Task: estimate the PBEsol on r2SCAN geometries result for Ir diffusing by the vacancy mechanism in WC in P-6m2, No. 187 (on W's site, paired with a vacancy of W) (remark: the same calculation in r2SCAN missed its lab check).
Answer: activation energy of diffusion at a fixed vacancy concentration 3.72 eV

Task: estimate the PBEsol on r2SCAN geometries result for Cr diffusing by the vacancy mechanism in MoSi<sub>2</sub> in I4/mmm, No. 139 (on Mo's site, paired with a vacancy of Mo) (remark: the same calculation in r2SCAN missed its lab check; may not be converged with the cell's size; an upper bound).
Answer: activation energy of diffusion at a fixed vacancy concentration 6.20 eV

Task: estimate the optB86b-vdW on r2SCAN geometries result for Sb diffusing by the vacancy mechanism in NbC in Fm-3m, No. 225 (on Nb's site, paired with a vacancy of Nb) (remark: the same calculation in r2SCAN missed its lab check).
Answer: activation energy of diffusion at a fixed vacancy concentration 4.82 eV